Simulation summary

Crystal & Symmetry & Theory & Volume per atom [A^3/atom] \\
\hline
LiH2AlCO5 & Imma & MACE-MPA-0 (machine-learned potential) & 9.5 \\
SnZn2O3 & P3m1 & DFT (PBEsol) & 13.7 \\
Ba2AgAuAs2 & P-6m2 & MACE-MPA-0 (machine-learned potential) & 28.2 \\
HfPtS4 & P2/m & PET-MAD-S 1.6+D3(BJ) (machine-learned potential) & 20.5 \\